Calculated properties

| Formula | Space group | Theory | B0 [GPa] |
|---|---|---|---|
| GeSi4C5 | I-4 | r2SCAN | 220 |
| Pt12Cu8Be | C2/m | r2SCAN | 225 |
| hexagonal TlZr4Te5 | #187 | r²SCAN+rVV10 | 70 |
| K2AgSbTe3 | P213 | r²SCAN+rVV10 | 18 |
| Sc2SeS | R-3m | r2SCAN | 96 |
| cubic Ni12Zn3Si | #229 | r2SCAN | 204 |
| La3Lu2Ga3O12 | Ia-3d | r2SCAN | 145 |
| orthorhombic ordered Cs1.5K1.5Ba2TaO6 | #22 | r²SCAN+rVV10 | 41 |
| cubic LiVIr2 | #225 | r²SCAN+rVV10 | 253 |
| orthorhombic La2BeB7 | #62 | r²SCAN+rVV10 | 147 |
| orthorhombic MgHfZr4N6 | #65 | r2SCAN | 251 |
| SmRuGe | I4/mmm | r2SCAN | 86 |
| cubic Mg3RuO4 | #217 | r2SCAN | 186 |
| trigonal KTa8C4Se8 | #164 | r2SCAN | 45 |
| tetragonal Ni14RuZn5N4 | #83 | r2SCAN | 209 |
| rhombohedral Ni2O3 | #148 | r²SCAN+U | 214 |
| trigonal Ir24Zn13Si11 | #164 | r2SCAN | 267 |
| orthorhombic Ho3Cu3AlSi2 | #62 | r2SCAN | 94 |
| Y3SiTe2 | C2/m | r2SCAN | 64 |
| monoclinic LiAl7O2N6 | #10 | r2SCAN | 170 |
| triclinic ordered Na4MgIn2Sn0.5Ge0.5Te0.5Se2S5.5 | #1 | r2SCAN | 28 |
| orthorhombic Y2AgSe | #63 | r2SCAN | 76 |
| orthorhombic LiBS2 | #33 | r2SCAN | 72 |
| Zr3C | R-3m | r2SCAN | 115 |